1. monoclinic Sc<sub>2</sub>TaB<sub>2</sub> (C2/c): MS-B86bl electronic density of states near the Fermi level (within about 0.4 eV) 0.708 states/eV per atom
2. monoclinic ordered RhGe<sub>0.75</sub>Si<sub>0.25</sub> (Pm), Al<sub>Ge</sub> center (site 3 of 3), 1 in 12: PBEsol electronic density of states near the Fermi level (within about 0.4 eV) 0.420 states/eV per atom
3. cubic HfMn<sub>4</sub>Ga (F-43m), Li<sub>Ga</sub> center, 1 in 4: r2SCAN (remark: doubtful: the cells may be in different spin or electronic states, so their differences needn't come from the stated change) electronic density of states near the Fermi level (within about 0.4 eV) 0.817 states/eV per atom, electron spin polarization in an energy window around E<sub>F</sub> -22.66 %, net magnetic moment of the simulation cell (spin only) 24.2 μB, maximum atom-resolved spin moment 3.309 μB
4. tetragonal YSc<sub>2</sub>Al (P4mm), In<sub>Al</sub> center, 1 in 8: r2SCAN+rVV10 electronic density of states near the Fermi level (within about 0.4 eV) 1.126 states/eV per atom
5. rhombohedral Pd<sub>6</sub>Ag<sub>2</sub>Cu<sub>3</sub> (R-3m): PBEsol electronic density of states near the Fermi level (within about 0.4 eV) 0.769 states/eV per atom, Voigt–Reuss–Hill shear modulus 60.29 GPa, Hill-averaged Young's modulus 162.4 GPa, C<sub>11</sub> 277.2 GPa, C<sub>12</sub> 130.9 GPa, C<sub>13</sub> 120.2 GPa
6. Zr2Ru3NiGe3 (Amm2): LAK electronic density of states near the Fermi level (within about 0.4 eV) 0.597 states/eV per atom
7. tetragonal Ba<sub>4</sub>Nb<sub>3</sub>O<sub>10</sub> (I4/mmm): PBEsol electronic density of states near the Fermi level (within about 0.4 eV) 0.262 states/eV per atom
8. rhombohedral In<sub>4</sub>Bi<sub>3</sub> (R-3), V<sub>In</sub> (q = 0) center (site 2 of 3), 28-atom cell: r2SCAN+SOC electronic density of states near the Fermi level (within about 0.4 eV) 0.402 states/eV per atom